DFT results

r2SCAN ΔSCF on r2SCAN+rVV10 geometries run on bare (0001)-oriented cobalt surface, surface Co atom (bonded to 9 Co, and to As of the adsorbate; level with the adsorbate-free surface's top heavy atom; one of 2 alike) beside reacted AsH3 (split into As (on Co) and 3 × H (on Co)), at a coverage of 1.19/nm² (remark: its lab check passed, but had no case like this; other products may be lower; about the mean of a spin-split line) finished: cobalt 2p3/2 core-electron binding energy shift (ΔCEBE) from the same level in the substrate = -0.05 eV, initial-state component of the Co 2p3/2 binding energy shift with respect to the substrate line = -0.06 eV, final-state relaxation term in BE(Co 2p3/2) − BE(substrate Co 2p3/2) = 0.01 eV
r2SCAN ΔSCF on r2SCAN+rVV10 geometries run on adsorbate-free (111) surface of CoSi2 with Si/Co/Si as its top three atomic layers, surface Co atom (bonded to 7 Si, and to N of the adsorbate; 0.6 Å below the adsorbate-free surface's top heavy atom) beside intact adsorbed Co(CO)3(NO), at a coverage of 0.91/nm² (remark: its lab check passed, but had no case like this; at best metastable, as a reacted form is lower) finished: cobalt 2p3/2 core-electron binding energy shift (ΔCEBE) from the same level in the substrate = 0.02 eV, initial-state component of the Co 2p3/2 binding energy shift with respect to the substrate line = 0.19 eV, final-state relaxation term in BE(Co 2p3/2) − BE(substrate Co 2p3/2) = -0.17 eV